Simulation summary

Calculations on Y2MgMnO6 (P21/c) with r²SCAN+U yield an elastic constant (C11) of 305 GPa, an elastic constant (C12) of 132 GPa, an elastic constant (C13) of 111 GPa, an elastic constant (C22) of 295 GPa, an elastic constant (C23) of 118 GPa and an elastic constant (C33) of 304 GPa.
With r²SCAN, we obtain for ortho-II YBCO6.5 an elastic constant (C44) of 34.1 GPa, an elastic constant (C55) of 47.3 GPa and an elastic constant (C66) of 88.8 GPa.
Calculations on Y2Ru2Al (#15) with r²SCAN yield an elastic constant (C46) of 7.0 GPa.
With r²SCAN, we obtain for Ti4RuAg (P4/mmm) an elastic constant (C11) of 281 GPa, an elastic constant (C12) of 67.9 GPa, an elastic constant (C13) of 101 GPa, an elastic constant (C33) of 182 GPa, an elastic constant (C44) of 84.4 GPa and an elastic constant (C66) of 57.7 GPa.
With r²SCAN, we obtain for Y6BiP3S2 (#12) an elastic constant (C11) of 180 GPa, an elastic constant (C12) of 30.4 GPa, an elastic constant (C13) of 36.4 GPa, an elastic constant (C22) of 157 GPa, an elastic constant (C23) of 66.3 GPa and an elastic constant (C33) of 149 GPa.
Calculations on Ca2Rh4InGa3 (P-4m2) with r²SCAN yield an elastic constant (C11) of 149 GPa, an elastic constant (C12) of 77.9 GPa, an elastic constant (C13) of 96.3 GPa, an elastic constant (C33) of 150 GPa, an elastic constant (C44) of 21.4 GPa and an elastic constant (C66) of 38.4 GPa.
Calculations on WCrIr2 (#25) with r²SCAN yield an elastic constant (C44) of 133 GPa, an elastic constant (C55) of 139 GPa and an elastic constant (C66) of 158 GPa.
With r²SCAN, we obtain for ZnPtSbO6 (#163) an elastic constant (C11) of 302 GPa, an elastic constant (C12) of 152 GPa, an elastic constant (C13) of 95.8 GPa, an elastic constant (C33) of 161 GPa, an elastic constant (C44) of 45.0 GPa and an elastic constant (C15) of -22.9 GPa.
With r²SCAN+rVV10, we obtain for Rb2Si2S5 (C2/c) an elastic constant (C46) of 0.4 GPa.
With r²SCAN, we obtain for PbCdOCl2 (P21/c) an elastic constant (C44) of 10.8 GPa, an elastic constant (C55) of 10.8 GPa, an elastic constant (C66) of 12.2 GPa, an elastic constant (C15) of -2.3 GPa, an elastic constant (C25) of 0.7 GPa and an elastic constant (C35) of -2.2 GPa.
With r²SCAN, we obtain for Ba4Zn3Ga5 (#187) an elastic constant (C11) of 68.4 GPa, an elastic constant (C12) of 31.8 GPa, an elastic constant (C13) of 20.5 GPa, an elastic constant (C33) of 64.9 GPa and an elastic constant (C44) of 18.5 GPa.
Calculations on CaPd7 (Fm-3m) with r²SCAN yield an elastic constant (C11) of 176 GPa, an elastic constant (C12) of 131 GPa and an elastic constant (C44) of 61.3 GPa.